Simulation summary

GeSi4C5 (space group Cm); GFN1-xTB (tight binding); calculated Eg^dir: 2.568 eV
Hf2RhZn3 (space group P4mm); PET-MAD-S 1.6 (machine-learned potential); VRH shear modulus G: 44.71 GPa; VRH Young's modulus: 118.6 GPa; C11: 148.0 GPa; C12: 95.85 GPa; C13: 94.35 GPa; C33: 158.7 GPa
C19Cr2Fe3O19Sb2 (space group P-1), -1% uniaxial strain parallel to [010]; LDA; calculated Eg^dir: 1.668 eV
RhNiCuAl2 (space group P3m1), at a pressure of 3 GPa; LDA; average DOS within approximately ±0.2 eV of the Fermi level: 0.465 states/eV per atom
LiScTi2O6 (space group R3); HSE; mean atomic volume: 10.4 A^3/atom
InAl4As4Sb (space group I-4m2); vdW-DF3-opt1; me*: 0.08 m_e
Y2CoIr2Pd (space group C2/m); HISS (remark: not the ground state); calculated Eg: 0.00 eV
Sc2InS (space group R3m); optB86b-vdW; average DOS within approximately ±0.2 eV of the Fermi level: 0.585 states/eV per atom; mean magnitude of the group velocity on the Fermi surface: 3.447 10⁵ m/s